With harmonic transition-state theory on RPBE//rev-vdW-DF2, we obtain for CHNH* → HCN* + H* on Ni(111) a log10(k1/s⁻¹), forward step, T = 200 °C of 2.1, a log10(k1/s⁻¹), forward step, T = 300 °C of 4.2, a log10(k1/s⁻¹), forward step, T = 400 °C of 5.6 and a log10 of the reverse rate constant in s⁻¹ at 300 °C, per site at unit coverages of 1.7. With HSEsol, we obtain for Y on Zr's site in ZrSiO4 (space group I41/amd) (in its lowest form at each charge) (remark: not checked against measurements) a lowest principal value of the force dipole tensor at defect charge q = -1, Fermi level at the top of the valence band (positive when it dilates the crystal) of 11.9 eV, a second-largest principal value of the elastic dipole tensor Pij at q = -1 with the Fermi level at the valence band edge (positive sign for expansion) of 11.9 eV and a largest eigenvalue of the defect force-dipole tensor at charge -1, with the Fermi level at the valence band edge (positive when the defect expands the lattice) of 12.7 eV. With transition-state theory on r2SCAN+rVV10, we obtain for the reaction O-HfBr3* + H2S → O-HfBr2(SH)* + HBr (co-reactant's ligand exchange; following O-H* + HfBr4 → O-HfBr3* + HBr; the grafted Hf is bonded to one O and one OH of the surface) on hydroxylated α-cristobalite SiO₂(101) with 4.9 single silanols per nm² (1.63 nm² surface cell) (remark: this method missed its lab check on barriers; the products lie above the transition state) a log10 of the number of barrier crossings per second per free site from the gas at 1 Torr, 100 °C of -4.3, a log10 of the number of barrier crossings per second per free site from the gas at 1 Torr, 200 °C of -3.1, a log10 of the number of barrier crossings per second per free site from the gas at 1 Torr, 300 °C of -2.3, a log10 of the number of barrier crossings per second per free site from the gas at 1 Torr, 400 °C of -1.7, a log10 of the rate coefficient in s⁻¹ for crossing the barrier out of the adsorbed state at 100 °C of 0.1 and a log10 of the rate coefficient in s⁻¹ for crossing the barrier out of the adsorbed state at 200 °C of 2.5. With RPBE//rev-vdW-DF2, we obtain for CH₃Cl* → CH₃* + Cl* on Mo(111) an activation barrier relative to the adsorbed reactant of 0.59 eV and a transition-state level on the energy profile, with the gas-phase reactant as zero of 0.48 eV. With PBEsol + Boltzmann transport with a constant mean free path, we obtain for tetragonal Se1 Ta2 (space group P4/nmm) (r²SCAN geometry) (remark: not checked against measurements; without dispersion, so weakly bound layers or chains may lie too far apart) an orbital magnetoresistance with the field perpendicular to the current (three-axis average, field × mean free path = 100 T nm) of 2.3 %, an orbital magnetoresistance with the field perpendicular to the current (three-axis average, field × mean free path = 1000 T nm) of 69 %, a longitudinal Lorentz-force magnetoresistance Δρ/ρ0 (three-axis mean, B × mean free path = 100 T nm) of 0.68 % and a longitudinal Lorentz-force magnetoresistance Δρ/ρ0 (three-axis mean, B × mean free path = 1000 T nm) of 15 %. With rev-vdW-DF2 on r2SCAN+rVV10 geometries, we obtain for one Pd atom on free-standing monolayer 1H-MoSe2 with a vacancy of one Mo and all its six Se neighbours (remark: not checked against measurements; the empty opening is metastable; leaving the opening costs more) a ΔE‡ for passage through the sheet, relative to the landing site of 0.65 eV. With PBEsol on HSE06 geometries, we obtain for a Ti-on-Hf substitution in monoclinic Hf1 O4 Zr1 (space group Pc) (polar orthorhombic phase, Hf and Zr in alternate (001) planes, charge +2, spin 1, about C1 symmetry, nucleus: Zr with 7 O at 2.10 to 2.23 Å, 2.19 Å from the atom with the most spin) (remark: a lower, rearranged state exists) an integrated spin magnetization in the atom's Voronoi volume of -0.011 electrons. With GGA-PBEsol, we obtain for magnesium- and silicon-codoped wurtzite AlN, with 16.7% and 16.7% of cation sites occupied, respectively ((0001) film, equibiaxial strain -3%, one SQS realization, cell contents Al₃₂Mg₈Si₈N₄₈) (remark: not checked against measurements) a longitudinal acoustic velocity along c (open circuit) of 11.09 km/s. With HSE06 (partly with r2SCAN force constants) + T-matrix and Boltzmann transport, we obtain for a Hg-on-Ga substitution in Ga1 N1 (q = -1, defect density 1×10²⁰ cm⁻³, without phonon-carrier scattering, orientational average) (remark: the same calculation in r2SCAN missed its lab check on dopants that give free carriers; the defect's scattering is probably a little low; from a small supercell, whose images affect the defect strongly) a κ_lat(200 K) of 125 W/mK, a κ_lat(400 K) of 76.9 W/mK and a κ_lat(600 K) of 57.2 W/mK. Calculations on the reaction O-H* + Ru(EtCp)2 → O-Ru(EtCp)* + EtCpH (Ru(EtCp)2 = bis(ethylcyclopentadienyl)ruthenium) at a full inhibitor layer of (dimethylamino)trimethylsilane (bound by SiMe3(NMe2) + H* → SiC3H9* + C2H7N; 3.9 per nm²), less one molecule per cell, on OH-terminated amorphous Ta₂O₅ (4.7 OH nm⁻²) (10 Pa gas pressure, 1.27 nm² cell) with transition-state theory on optB88-vdW//r2SCAN+rVV10 (remark: not checked against measurements; crowded by its periodic images; one patch of a glass that a learned potential made; the slab has a lower form; with estimated vibrations) yield an activation energy for reaction out of the adsorbed state from the Arrhenius equation at 250 °C of 2.46 eV and a log10 of the surface reaction rate constant relative to the adsorbed state, k in s⁻¹, T = 250 °C of -11.7. Calculations on gaseous AsMe2(NCO) (name: (isocyanato)dimethylarsine) with ωB97M-V//ωB97X-D3(BJ) yield an As-centred 4p character of the orbital holding the additional electron in the fragmented anion of 78 %, a N-centred 2p character of the orbital holding the additional electron in the fragmented anion of 8 %, a H-centred 1s character of the orbital holding the additional electron in the fragmented anion of 5 %, an O-centred 2p character of the orbital holding the additional electron in the fragmented anion of 4 % and an excess-electron orbital RMS radius, dissociated anion of 2.0 Å. With r²SCAN, we obtain for an O atom (bonded to 3 Ga; 2.76 Å from the defect) at an O vacancy (charge 0; the missing O was bonded to 3 Ga; nearest metals Ga at 1.5 Å, Ga at 1.6 Å, Ga at 2.2 Å, Ga at 3.4 Å and Ga at 3.7 Å) in amorphous Ga-Zn-O with Ga:Zn = 5:1 (remark: not checked against measurements; a learned potential made the glass; with the core hole its sign may differ) an O 1s binding energy shift without final-state effects, relative to the O average in the defect-free film of 0.73 eV and a defect-induced initial-state shift in the O 1s binding energy of the same atom of 0.30 eV.